Simulation summary

Compound  Symmetry  System  Method  Result  measured
Ba$_{3}$CaBi$_{2}$O$_{9}$  Immm, orthorhombic  -  r2SCAN  electrons per atom (filled shells, Ba 5p) 5.9; band centre from the valence band top (filled shells, Ba 5p) -10.80 eV; electrons per atom (filled shells, Bi 6s) 0.9; band centre from the valence band top (filled shells, Bi 6s) -8.42 eV; electrons per atom (filled shells, Bi 6p) 1.1; band centre from the valence band top (filled shells, Bi 6p) -3.72 eV  -
AlPO$_{4}$-31  -  -  HSE06  calculated band gap 7.6 eV  AlPO4 (phase not stated): optical gap = 8.1 eV
Ba$_{2}$ZnSc(BO$_{3}$)$_{3}$  P$\bar{1}$, triclinic  -  r2SCAN  gap slope with pressure 59.6 meV/GPa; calculated gap slope with log volume -4.51 eV; calculated least direct gap slope with log volume -4.32 eV; hydrostatic bulk modulus 75.7 GPa  -
Sc$_{5}$S$_{2}$  C2/c, monoclinic  -  r2SCAN  field gradient Vzz (S) 2.38 ×10²¹ V/m²; field gradient's asymmetry (S) 0.56; quadrupole coupling size (S) 4.00 MHz; highest NQR line (S) 2.10 MHz  -
LiPbRu$_{2}$O$_{8}$  C2/m, monoclinic  -  r2SCAN  mean Bader charge (Li) 0.92 e; mean Bader charge (Pb) 1.58 e; mean Bader charge (Ru) 2.19 e; mean Bader charge (O) -0.86 e  -
Ag$_{2}$Pd$_{3}$Se$_{6}$  C2/m, monoclinic  -  r2SCAN  plasma frequency 3.25 eV; rms Fermi velocity 4.23 ×10⁵ m/s; resistivity times mean free path 21.8 ×10⁻¹⁶ Ω m²; lowest plasma frequency 2.91 eV; highest plasma frequency 3.80 eV; resistivity times mean free path along best axis 16.8 ×10⁻¹⁶ Ω m²  -
Y$_{3}$Rh$_{7}$Pt$_{2}$  R$\bar{3}$m, rhombohedral  -  r2SCAN  nearest neighbours (Rh–Rh) 2.61 Å; nearest neighbours (Rh–Pt) 2.66 Å; nearest neighbours (Y–Rh) 3.00 Å; nearest neighbours (Y–Pt) 3.03 Å  -
Ti$_{4}$PS$_{5}$  C2/m, monoclinic  -  r2SCAN  mean Bader charge (Ti) 1.71 e; mean Bader charge (P) -1.58 e; mean Bader charge (S) -1.05 e  -
Ti$_{6}$PdSb$_{2}$  P$\bar{6}$2m, hexagonal  121Sb Mössbauer resonance  r2SCAN  isomer shift against InSb (Sb) 2.12 mm/s; quadrupole coupling (Sb) -2.87 mm/s; field gradient Vzz (Sb) 6.55 ×10²¹ V/m²; field gradient's asymmetry (Sb) 0.00  -
Ba$_{8}$Y$_{3}$Pt$_{4}$O$_{18}$  Pm$\bar{3}$m, cubic  -  r2SCAN  net spin moment (with spin-orbit coupling) 0.40 μB per formula unit  -
CoAuAl$_{2}$  P4/mmm, tetragonal  -  r2SCAN  quadrupole coupling size (Al) 0.657 MHz; highest NQR line (Al) 0.197 MHz  -
ScZrInGa  P4mm, tetragonal  -  r2SCAN  shear modulus 41.0 GPa; Young's modulus 107 GPa; Poisson ratio 0.30; density 6.56 g/cm³; hydrostatic bulk modulus 89.8 GPa; universal anisotropy index 1.3  -
Cr23C6-type Co$_{23}$B$_{6}$  -  -  r2SCAN  interband ε2 (0.5 eV) 105; interband ε2 (0.75 eV) 71; interband ε2 (1 eV) 62; interband ε2 (1.25 eV) 44; interband ε2 (1.5 eV) 31; interband ε2 (2 eV) 23  -
Ca$_{2}$CoSi$_{2}$  C2/m, monoclinic  -  r2SCAN  electrons per atom (filled shells, Co 3d) 8.0; band centre from the Fermi level (filled shells, Co 3d) -1.89 eV; electrons per atom (filled shells, Si 3p) 3.5; band centre from the Fermi level (filled shells, Si 3p) -2.42 eV  -
SrAu$_{5}$In$_{2}$  Immm, orthorhombic  -  r2SCAN  states at Fermi level with spin-orbit coupling 0.31 per eV per atom  -
RbCuI$_{2}$Cl$_{6}$  P$\bar{1}$, triclinic  -  r2SCAN+rVV10  mean Bader basin volume (Rb) 28.3 Å³; mean Bader basin volume (Cu) 10.9 Å³; mean Bader basin volume (I) 39.6 Å³; mean Bader basin volume (Cl) 30.8 Å³  -